{"formula": "Mo4GeC2P", "sg": "P-6m2", "xc": "PBEsol", "remark": "doubtful: two programs disagree under PBEsol", "Im(ñ) at 589 nm": 3.787}
{"formula": "Ca3SiO", "sg": "Imma", "case": "+2% strain along [100], no Poisson relaxation", "xc": "LDA", "strain energy per atom [meV per atom]": 3.557, "uniaxial tensile stress (negative in compression) [GPa]": 2.863}
{"formula": "Nb2Pb", "sg": "I4/mmm", "xc": "PET-MAD-S 1.6 (machine-learned potential)", "compression modulus [GPa]": 130}
{"formula": "Gd2Zn2Cu", "sg": "C2/m", "xc": "HSE06", "theoretical band-gap energy [eV]": 0.00}
{"formula": "alpha-tantalum hemicarbide", "case": "(10-10) in-plane biaxial strain of -4.5%, no out-of-plane cell relaxation", "xc": "v2-sregTM", "remark": "doubtful", "mean Fermi velocity ⟨v_F⟩ [10⁵ m/s]": 4.269}
{"formula": "Pd3In", "sg": "Pm-3m", "case": "uniaxial strain ε = +0.8% along [111]", "xc": "PBEsol", "DOS within ~0.2 eV of E_F [states/eV per atom]": 0.828, "mean Fermi velocity ⟨v_F⟩ [10⁵ m/s]": 3.509, "strain energy per atom [meV per atom]": 0.544, "uniaxial tensile stress (negative in compression) [GPa]": 1.546}
{"formula": "Ba2UMnS6", "sg": "Fm-3m", "case": "uniaxial strain ε = +1% along [110]", "xc": "PBEsol", "mass per unit volume [g/cm3]": 5.291, "average nearest-neighbour interatomic distance [Å]": 2.625, "min. U–1NN distance [Å]": 2.514, "maximum distance from U to its first-shell neighbors [Å]": 2.521, "average strain perpendicular to the loading direction [%]": -0.314}
{"formula": "Mg2CdY3Cu3", "sg": "Amm2", "xc": "r2SCAN+D3(BJ)-ATM", "theoretical band-gap energy [eV]": 0.00}
{"formula": "Mn4FeRu3Ni4Ga4", "sg": "P-43m", "case": "+1.5% strain along [111], no Poisson relaxation", "xc": "r2SCAN", "remark": "doubtful", "net magnetic moment μ [μB per atom]": 1.03}
{"formula": "C9H5N", "sg": "P-1", "case": "at 2 GPa", "xc": "HISS", "remark": "doubtful", "harmonic mean of the directional hole effective masses [m_0]": 2.591}
{"formula": "ordered Mg0.2Zn0.8Se0.8Te0.2", "sg": "Imm2", "case": "-1.2% isotropic strain within the (001) plane", "xc": "PET-MAD-S 1.6+D3(BJ) (machine-learned potential)", "strain energy per atom [meV per atom]": 1.536, "⟨σ_∥⟩ (tension positive) [GPa]": -0.865}
{"formula": "Zr3Rh2PdAlIn2", "sg": "Amm2", "case": "-1% isotropic strain within the (001) plane", "xc": "r2SCAN", "length of lattice vector a [Å]": 3.400, "cell length b [Å]": 12.94, "unit-cell edge length c [Å]": 7.492, "mass per unit volume [g/cm3]": 8.488, "average nearest-neighbour interatomic distance [Å]": 2.670, "min. Al–1NN distance [Å]": 2.506}
{"formula": "In7NP6", "sg": "R3m", "xc": "r2SCAN", "ΔE_f [eV/atom]": -0.25}
{"formula": "ordered Sr2.5Ca0.5Li2", "sg": "P4/mmm", "case": "in the Sr5CaMg4 lattice", "xc": "vdW-DF-cx", "theoretical band-gap energy [eV]": 0.00}
{"formula": "Li3AgI4", "sg": "Pc", "xc": "DSH", "theoretical band-gap energy [eV]": 5.58}
{"formula": "MgTaBi", "sg": "P4/nmm", "xc": "r2SCAN", "DOS within ~0.2 eV of E_F [states/eV per atom]": 0.655}